Simulation summary

[HSE06] BaSrH2Br4 (P1), P1 order with 67% unlike pairs: energy relative to the Pm order = 1.695 meV/atom